GGA-PBEsol predicts that Cr3Si-type Nb3Si has an average DOS within approximately ±0.2 eV of the Fermi level of 1.312 states/eV per atom.
HSE gives CdPb2S2Se [No. 44] (+2.25% shear strain between [001] and [100]) a theoretical band-gap energy of 1.04 eV.
HSEsol predicts that PuGe3 [Pm-3m] (remark: not the ground state) has an average DOS within approximately ±0.4 eV of the Fermi level of 0.433 states/eV per atom and a max. atomic spin moment ms of 4.794 μB.
GGA-PBEsol predicts that Ca2MgSi2Se7 [P-421m] has a theoretical Eg^dir of 2.175 eV.
SOGGA predicts that PbSeTeZn [No. 10] has a theoretical band-gap energy of 0.00 eV.
rVV10 predicts that C32H16B2Co2O8 [No. 2] (+2.4% uniaxial strain along [100]) (remark: doubtful: the result may have an error that comes from the set-up or the analysis) has a maximum first-shell C–neighbour separation r_max of 1.548 Å.
LDA predicts that CoFeNiPt [No. 47] (+1% biaxial strain in the (001) plane) has an average DOS within approximately ±0.2 eV of the Fermi level of 0.831 states/eV per atom, a spin polarisation in the vicinity of the Fermi level of -37.62 % and a max. atomic spin moment ms of 2.753 μB.
GGA-PBEsol gives Co [No. 225] (-1% uniaxial strain along [001]) a calculated density of 9.391 g cm⁻³, a ⟨dNN⟩ of 2.446 Å, a min. Co–1NN distance of 2.446 Å, a maximum first-shell Co–neighbour separation r_max of 2.463 Å and a mean ε_trans of 0.381 %. In experiments on unstrained Co (fcc, Fm-3m), the density is 8.8 g/cm³ (298 K).
GGA-PBEsol gives MnTe [No. 194] (-1% biaxial strain in the (0001) plane) (remark: doubtful) a length of lattice vector c of 6.292 Å. Measurements on unstrained MnTe (α, NiAs type, P63/mmc) find a = 4.147, c = 6.71 Å (298 K).
HSE gives O3RbRu [No. 14] (remark: not the ground state; doubtful) a max. atomic spin moment ms of 0.650 μB.
r²SCAN predicts that NSc2Ti6 [No. 225] (-1.5% uniaxial strain along [001]) has a calculated density of 4.287 g cm⁻³, a ⟨dNN⟩ of 2.333 Å, a min. Ti–1NN distance of 2.127 Å, a maximum first-shell Ti–neighbour separation r_max of 2.164 Å and a mean ε_trans of 0.671 %.
GGA-PBEsol predicts that CsF6KSn [No. 149] (remark: doubtful) has a hole conductivity effective mass (directional harmonic mean) of 3.809 mₑ.
vdW-DF-C09 predicts that Pb3Po4Sr [No. 221] has an atomic volume of 36.8 A^3/atom.
rVV10 predicts that AsCF5N2OS2 [No. 14] has a CBM effective mass of 4.87 mₑ.
PET-OMat-S (machine-learned potential) gives FeNi5 [Cmmm] (+1.5% uniaxial strain along [001]) a strain energy of 1.251 meV per atom and a tension-positive uniaxial stress of 2.478 GPa.
vdW-DF-C09 predicts that NaBaHgBi [F-43m] (remark: doubtful) has a hole conductivity effective mass (directional harmonic mean) of 0.210 mₑ.
GGA-PBEsol predicts that B2CoPd [No. 14] (+1% uniaxial strain along [010]) has an a-axis lattice constant of 6.168 Å, a unit-cell edge length b of 4.086 Å, a length of lattice vector c of 5.654 Å, a calculated density of 8.716 g cm⁻³, a ⟨dNN⟩ of 1.969 Å and a min. B–1NN distance of 1.725 Å.
MN15-L gives BaNiO3 [No. 221] an average DOS within approximately ±0.2 eV of the Fermi level of 0.937 states/eV per atom, a spin polarisation in the vicinity of the Fermi level of -76.18 % and a max. atomic spin moment ms of 1.063 μB.
r²SCAN gives Fe3Pd4RuSc8 [No. 139] (-0.5% uniaxial strain along [001]) an atomic volume of 16.5 A^3/atom.
mBJ gives O6SbSrTa [No. 149] a CBM effective mass of 0.86 mₑ.
r²SCAN gives Nb2Si6Ta [No. 24] (I212121 order with 33% unlike pairs) a calculated density of 6.808 g cm⁻³, a ⟨dNN⟩ of 2.572 Å, an a-axis lattice constant of 4.788 Å, a unit-cell edge length b of 8.297 Å and a length of lattice vector c of 13.15 Å.
Stillinger-Weber (force field) gives Hg6S3Se2Te [R3m] an atomic volume of 27.3 A^3/atom.
GGA-PBEsol gives CrNiW [No. 74] (+1% biaxial strain in the (010) plane) an atomic volume of 12.4 A^3/atom.
GGA-PBEsol gives NiPtCuAl3 [Pmm2] a calculated density of 6.957 g cm⁻³, a ⟨dNN⟩ of 2.460 Å, an a-axis lattice constant of 4.194 Å, a unit-cell edge length b of 4.204 Å, a length of lattice vector c of 5.391 Å and an avg. NN distance at the Ni site (10 neighbors) of 2.726 Å.